Calculated properties

[OFR2] SnAuIn (space group I4/mmm, No. 139) (remark: doubtful: it includes the strain energy of another functional's geometry): formation enthalpy = -0.06 eV/atom
[PET-MAD-S 1.6 (machine-learned potential)] AuSn (space group Cmmm) (remark: doubtful): formation enthalpy = 0.06 eV/atom [experiment: AuSn (nickel arsenide structure, P63/mmc): formation enthalpy -31 kJ/mol]
[SCAN] Zr4Pt7Ge6 (space group Im-3m) (remark: doubtful: it includes the strain energy of another functional's geometry): formation enthalpy = -0.89 eV/atom
[r²SCAN] Sn₄Sc₂Y (space group Immm, No. 71): formation enthalpy = -0.54 eV/atom
[MS-PBEl] NbHf₂C₂N (space group Imm2, No. 44) (remark: doubtful: it includes the strain energy of another functional's geometry): formation enthalpy = -1.10 eV/atom
[vdW-DF2] ordered Au₂Al₀.₅Ga₀.₅ (space group Pmc2₁, No. 26) (remark: doubtful: it includes the strain energy of another functional's geometry): formation enthalpy = -0.05 eV/atom
[PBEsol] Ga₄In₃P₆As (space group Cm, No. 8): formation enthalpy = -0.29 eV/atom
[r²SCAN] CoIr₂W (space group I4/mmm, No. 139): formation enthalpy = -0.24 eV/atom
[LDA] LaAu (space group P63/mmc) (remark: doubtful: it relaxed to a cell whose proportions differ from the given one's by over 8%): formation enthalpy = -0.64 eV/atom
[PBEsol] LaGe (space group Cmcm): formation enthalpy = -0.89 eV/atom
[TM] AuTl₂K₃O₂Te (space group P4̄m2, No. 115): formation enthalpy = -0.77 eV/atom
[vdW-DF] Ga₂ZnS₄ (space group P3̄m1, No. 164) (remark: doubtful: it includes the strain energy of another functional's geometry): formation enthalpy = -0.71 eV/atom